At the LDA level, Sr<sub>2</sub>Ni<sub>2</sub>S<sub>5</sub>O in Amm2 shows a density of states N(E) averaged over approximately E<sub>F</sub> ± 0.4 eV of 0.533 states/eV per atom.
At the HSE06 level, mitrofanovite Pt<sub>3</sub>Te<sub>4</sub> shows a density of states N(E) averaged over approximately E<sub>F</sub> ± 0.4 eV of 0.272 states/eV per atom.
According to SG4, Ca<sub>2</sub>Zn<sub>4</sub>AlSn<sub>3</sub> in C222 has a density of states N(E) averaged over approximately E<sub>F</sub> ± 0.4 eV of 0.274 states/eV per atom.
According to HSE06, HfNb5B4 in P4/m has a density of states N(E) averaged over approximately E<sub>F</sub> ± 0.4 eV of 0.332 states/eV per atom and a formation energy referenced to the P4/mbm phases of Nb<sub>3</sub>B<sub>2</sub> and Hf<sub>3</sub>B<sub>2</sub> of 21.41 meV per atom.
According to PBEsol, Ta substituting for Y in B2 YIn in Pm-3m (1 in 16) has a density of states N(E) averaged over approximately E<sub>F</sub> ± 0.4 eV of 0.673 states/eV per atom.
At the r2SCAN+SOC level, a substitutional hafnium impurity at the lanthanum site (Hf<sub>La</sub>) in LaPd<sub>4</sub>Al in Cmmm (substitution level 1/6) shows a density of states N(E) averaged over approximately E<sub>F</sub> ± 0.4 eV of 0.385 states/eV per atom.
At the rVV10 level, a substitutional iridium impurity at the tantalum site (Ir<sub>Ta</sub>) in Ta<sub>2</sub>PdS<sub>6</sub> in C2/m (substitution level 1/6) (remark: doubtful: the average over energy may be far from the value at the Fermi level itself, and can even change the other way) shows a density of states N(E) averaged over approximately E<sub>F</sub> ± 0.4 eV of 0.161 states/eV per atom.
According to HSE06, TaW<sub>2</sub>Mo<sub>3</sub> in P4/mmm has a density of states N(E) averaged over approximately E<sub>F</sub> ± 0.4 eV of 0.391 states/eV per atom.
At the PBEsol level, a neutral silver-on-iridium antisite defect (Ag<sub>Ir</sub>) (14-fold site) in Sc<sub>4</sub>Ir<sub>3</sub>Ag in R-3m (32 atoms per supercell) shows a density of states N(E) averaged over approximately E<sub>F</sub> ± 0.4 eV of 0.493 states/eV per atom.
According to r2SCAN, Cu_Ir in BiIrTi₆ in Pm3̄ (1-in-4 replacement) has a density of states N(E) averaged over approximately E<sub>F</sub> ± 0.4 eV of 1.009 states/eV per atom.
According to LDA (VWN), La<sub>2</sub>Sc in Immm has a density of states N(E) averaged over approximately E<sub>F</sub> ± 0.4 eV of 1.728 states/eV per atom.
At the HSE06 level, a neutral La vacancy in La2Pd3IrSn4 in P-4m2 (30-atom cell) shows a density of states N(E) averaged over approximately E<sub>F</sub> ± 0.4 eV of 0.436 states/eV per atom.
According to TM, InBi (indium bismuthide) in P4/nmm has a density of states N(E) averaged over approximately E<sub>F</sub> ± 0.4 eV of 0.344 states/eV per atom.
According to BEEF-vdW, Y<sub>8</sub>AuGe<sub>5</sub> in I-4 has a density of states N(E) averaged over approximately E<sub>F</sub> ± 0.4 eV of 0.576 states/eV per atom.
According to HSE06, Mg<sub>2</sub>CuPt<sub>11</sub>Ga<sub>2</sub> in Cm (closely spaced impurity pair) has a density of states N(E) averaged over approximately E<sub>F</sub> ± 0.4 eV of 0.486 states/eV per atom.
According to BEEF-vdW, Au2CuIn2Sn in R3m has a density of states N(E) averaged over approximately E<sub>F</sub> ± 0.4 eV of 0.359 states/eV per atom.